Calculated properties

Task: estimate the r²SCAN result for orthorhombic Mn2Cu (space group Immm).
Answer: volume per atom 13.4 Å^3/atom

Task: estimate the r²SCAN result for MoFe2 (space group Fd-3m).
Answer: volume per atom 13.0 Å^3/atom

Task: estimate the r²SCAN result for orthorhombic Sr2Mo2O5 (space group Cmcm).
Answer: volume per atom 13.5 Å^3/atom

Q: What does r2SCAN+rVV10 give for monoclinic PbTiO4 (space group P2/c)?
A: The volume per atom is 11.9 Å^3/atom.